Within optB88-vdW//rev-vdW-DF2, EtCpH adsorbed on Mo(110) (EtCpH: 1-ethylcyclopentadiene) (remark: the same calculation in rev-vdW-DF2 missed its lab check on binding energies) is found to have a harmonic Gibbs free energy of adsorption at 10 Pa and 200 °C of -1.08 eV, a harmonic Gibbs free energy of adsorption at 10 Pa and 300 °C of -0.78 eV and a harmonic Gibbs free energy of adsorption at 10 Pa and 400 °C of -0.48 eV.
SiH3N(CH3)2 adsorbed on Si-terminated C54-TiSi2(111) was studied in r2SCAN+rVV10//rev-vdW-DF2 (remark: the same calculation in rev-vdW-DF2 missed its lab check on binding energies; some starts fell apart, so it may be short-lived), where its harmonic Gibbs free energy of adsorption at 10 Pa and 200 °C equals 0.27 eV, its harmonic Gibbs free energy of adsorption at 10 Pa and 300 °C equals 0.55 eV and its harmonic Gibbs free energy of adsorption at 10 Pa and 400 °C equals 0.83 eV.
Within optB88-vdW//rev-vdW-DF2, N$_2$O* on Pt(111) (remark: the same calculation in rev-vdW-DF2 missed its lab check on binding energies) is found to have a harmonic Gibbs free energy of adsorption at 10 Pa and 200 °C of 0.84 eV, a harmonic Gibbs free energy of adsorption at 10 Pa and 300 °C of 1.04 eV and a harmonic Gibbs free energy of adsorption at 10 Pa and 400 °C of 1.25 eV.
Within rev-vdW-DF2, CH$_3$CHCHN(CH$_3$)CH$_3$ on Ni/Si-terminated NiSi(111) (remark: this method missed its lab check on binding energies) is found to have a harmonic Gibbs free energy of adsorption at 10 Pa and 200 °C of -0.46 eV, a harmonic Gibbs free energy of adsorption at 10 Pa and 300 °C of -0.14 eV and a harmonic Gibbs free energy of adsorption at 10 Pa and 400 °C of 0.18 eV.
Within rev-vdW-DF2, NiCp(NO) adsorbed on Si-terminated NiSi2(111) (remark: this method missed its lab check on binding energies) is found to have a harmonic Gibbs free energy of adsorption at 10 Pa and 200 °C of -0.23 eV, a harmonic Gibbs free energy of adsorption at 10 Pa and 300 °C of 0.04 eV and a harmonic Gibbs free energy of adsorption at 10 Pa and 400 °C of 0.30 eV.
Within rev-vdW-DF2, cyclo[C(CH2CH3)(SiI3)CHCHCHCH] adsorbed on Ni-terminated δ-Ni2Si(100) (axes b < a < c) (remark: this method missed its lab check on binding energies) is found to have a harmonic Gibbs free energy of adsorption at 10 Pa and 200 °C of -0.47 eV, a harmonic Gibbs free energy of adsorption at 10 Pa and 300 °C of -0.14 eV and a harmonic Gibbs free energy of adsorption at 10 Pa and 400 °C of 0.19 eV.
Within r2SCAN+rVV10//rev-vdW-DF2, AlCl2F adsorbed at the Al-terminated γ-TiAl(110) surface (remark: the same calculation in rev-vdW-DF2 missed its lab check on binding energies; the slab's lower magnetic state isn't used) is found to have a harmonic Gibbs free energy of adsorption at 10 Pa and 200 °C of -1.00 eV, a harmonic Gibbs free energy of adsorption at 10 Pa and 300 °C of -0.74 eV and a harmonic Gibbs free energy of adsorption at 10 Pa and 400 °C of -0.48 eV.
SiCl3I adsorbed on Si-terminated tetragonal WSi2(112) was studied in rev-vdW-DF2 (remark: this method missed its lab check on binding energies), where its harmonic Gibbs free energy of adsorption at 10 Pa and 200 °C equals 0.76 eV, its harmonic Gibbs free energy of adsorption at 10 Pa and 300 °C equals 1.01 eV and its harmonic Gibbs free energy of adsorption at 10 Pa and 400 °C equals 1.26 eV.
Within r2SCAN+rVV10//rev-vdW-DF2, SiH3F adsorbed on Si-terminated hexagonal MoSi2(10-11) (remark: the same calculation in rev-vdW-DF2 missed its lab check on binding energies) is found to have a harmonic Gibbs free energy of adsorption at 10 Pa and 200 °C of 0.78 eV, a harmonic Gibbs free energy of adsorption at 10 Pa and 300 °C of 0.98 eV and a harmonic Gibbs free energy of adsorption at 10 Pa and 400 °C of 1.18 eV.
Within optB88-vdW//rev-vdW-DF2, HI on Al/Rh-terminated RhAl(110) (remark: the same calculation in rev-vdW-DF2 missed its lab check on binding energies; some starts fell apart, so it may be short-lived) is found to have a harmonic Gibbs free energy of adsorption at 10 Pa and 200 °C of 0.44 eV, a harmonic Gibbs free energy of adsorption at 10 Pa and 300 °C of 0.65 eV and a harmonic Gibbs free energy of adsorption at 10 Pa and 400 °C of 0.86 eV.
MoCl4 adsorbed on Si-terminated Mo5Si3(110) was studied in r2SCAN+rVV10//rev-vdW-DF2 (remark: the same calculation in rev-vdW-DF2 missed its lab check on binding energies; a bond is so stretched that an adsorbate may be little more than its pieces; some starts fell apart, so it may be short-lived), where its harmonic Gibbs free energy of adsorption at 10 Pa and 200 °C equals -2.04 eV, its harmonic Gibbs free energy of adsorption at 10 Pa and 300 °C equals -1.74 eV and its harmonic Gibbs free energy of adsorption at 10 Pa and 400 °C equals -1.45 eV.
cyclo[C(CH2CH3)CH2CH2CH2CH] adsorbed on Ru/Si-terminated CsCl-type RuSi(110) was studied in r2SCAN+rVV10//rev-vdW-DF2 (remark: the same calculation in rev-vdW-DF2 missed its lab check on binding energies), where its harmonic Gibbs free energy of adsorption at 10 Pa and 200 °C equals 0.35 eV, its harmonic Gibbs free energy of adsorption at 10 Pa and 300 °C equals 0.63 eV and its harmonic Gibbs free energy of adsorption at 10 Pa and 400 °C equals 0.91 eV.
Within optB88-vdW//rev-vdW-DF2, SiF3N(CH3)2 adsorbed on Si-terminated NbSi2(10-12) (remark: the same calculation in rev-vdW-DF2 missed its lab check on binding energies) is found to have a harmonic Gibbs free energy of adsorption at 10 Pa and 200 °C of 0.67 eV, a harmonic Gibbs free energy of adsorption at 10 Pa and 300 °C of 0.94 eV and a harmonic Gibbs free energy of adsorption at 10 Pa and 400 °C of 1.20 eV.
NO on Al/Sc-terminated Al$_3$Sc(111) was studied in rev-vdW-DF2 (remark: this method missed its lab check on binding energies), where its harmonic Gibbs free energy of adsorption at 10 Pa and 200 °C equals -1.97 eV, its harmonic Gibbs free energy of adsorption at 10 Pa and 300 °C equals -1.71 eV and its harmonic Gibbs free energy of adsorption at 10 Pa and 400 °C equals -1.46 eV.
Within r2SCAN+rVV10//rev-vdW-DF2, Al(N(CH$_3$)$_2$)Br$_2$ adsorbed on Al-terminated Al$_3$Ti(110) (remark: the same calculation in rev-vdW-DF2 missed its lab check on binding energies) is found to have a harmonic Gibbs free energy of adsorption at 10 Pa and 200 °C of -1.24 eV, a harmonic Gibbs free energy of adsorption at 10 Pa and 300 °C of -0.95 eV and a harmonic Gibbs free energy of adsorption at 10 Pa and 400 °C of -0.66 eV.
Within r2SCAN+rVV10//rev-vdW-DF2, N(CH$_3$)$_3$ surface species on a RuAl(100) slab with aluminum termination (remark: the same calculation in rev-vdW-DF2 missed its lab check on binding energies) is found to have a harmonic Gibbs free energy of adsorption at 10 Pa and 200 °C of 0.22 eV, a harmonic Gibbs free energy of adsorption at 10 Pa and 300 °C of 0.47 eV and a harmonic Gibbs free energy of adsorption at 10 Pa and 400 °C of 0.72 eV.
CH$_3$CH(CH$_3$)CH$_3$(ads) on Al-terminated CuAl$_2$(001), θ phase was studied in optB88-vdW//rev-vdW-DF2 (remark: the same calculation in rev-vdW-DF2 missed its lab check on binding energies), where its harmonic Gibbs free energy of adsorption at 10 Pa and 200 °C equals 0.65 eV, its harmonic Gibbs free energy of adsorption at 10 Pa and 300 °C equals 0.86 eV and its harmonic Gibbs free energy of adsorption at 10 Pa and 400 °C equals 1.07 eV.
CH2CHCCH adsorbed on Al-terminated Al3Ta(110) was studied in r2SCAN+rVV10//rev-vdW-DF2 (remark: the same calculation in rev-vdW-DF2 missed its lab check on binding energies), where its harmonic Gibbs free energy of adsorption at 10 Pa and 200 °C equals -0.76 eV, its harmonic Gibbs free energy of adsorption at 10 Pa and 300 °C equals -0.45 eV and its harmonic Gibbs free energy of adsorption at 10 Pa and 400 °C equals -0.14 eV.
Within optB88-vdW//rev-vdW-DF2, Al(EtCp) adsorbed on Al/Ir-terminated IrAl(110) (remark: the same calculation in rev-vdW-DF2 missed its lab check on binding energies) is found to have a harmonic Gibbs free energy of adsorption at 10 Pa and 200 °C of -2.11 eV, a harmonic Gibbs free energy of adsorption at 10 Pa and 300 °C of -1.82 eV and a harmonic Gibbs free energy of adsorption at 10 Pa and 400 °C of -1.55 eV.
CO$_2$ adsorbate on Si-terminated RhSi(011) with the MnP structure (lattice axes b < a < c) was studied in rev-vdW-DF2 (remark: this method missed its lab check on binding energies), where its harmonic Gibbs free energy of adsorption at 10 Pa and 200 °C equals 0.40 eV, its harmonic Gibbs free energy of adsorption at 10 Pa and 300 °C equals 0.64 eV and its harmonic Gibbs free energy of adsorption at 10 Pa and 400 °C equals 0.88 eV.
HCl adsorbed on Si-terminated Mo3Si(110) was studied in optB88-vdW//rev-vdW-DF2 (remark: the same calculation in rev-vdW-DF2 missed its lab check on binding energies), where its harmonic Gibbs free energy of adsorption at 10 Pa and 200 °C equals 0.69 eV, its harmonic Gibbs free energy of adsorption at 10 Pa and 300 °C equals 0.89 eV and its harmonic Gibbs free energy of adsorption at 10 Pa and 400 °C equals 1.08 eV.
Within optB88-vdW//rev-vdW-DF2, IrF$_6$* on Ir(211) (remark: the same calculation in rev-vdW-DF2 missed its lab check on binding energies; some starts fell apart, so it may be short-lived) is found to have a harmonic Gibbs free energy of adsorption at 10 Pa and 200 °C of -1.82 eV, a harmonic Gibbs free energy of adsorption at 10 Pa and 300 °C of -1.57 eV and a harmonic Gibbs free energy of adsorption at 10 Pa and 400 °C of -1.33 eV.
Al(N(CH3)2)F2 adsorbed on Al/Co-terminated CoAl(110) was studied in RPBE//rev-vdW-DF2 (remark: the same calculation in rev-vdW-DF2 missed its lab check on binding energies), where its harmonic Gibbs free energy of adsorption at 10 Pa and 200 °C equals 0.31 eV, its harmonic Gibbs free energy of adsorption at 10 Pa and 300 °C equals 0.60 eV and its harmonic Gibbs free energy of adsorption at 10 Pa and 400 °C equals 0.88 eV.
Within rev-vdW-DF2, MeCpH adsorbed on Si-terminated PtSi(011) (axes b < a < c) (MeCpH: 1-methylcyclopentadiene) (remark: this method missed its lab check on binding energies) is found to have a harmonic Gibbs free energy of adsorption at 10 Pa and 200 °C of -0.70 eV, a harmonic Gibbs free energy of adsorption at 10 Pa and 300 °C of -0.40 eV and a harmonic Gibbs free energy of adsorption at 10 Pa and 400 °C of -0.11 eV.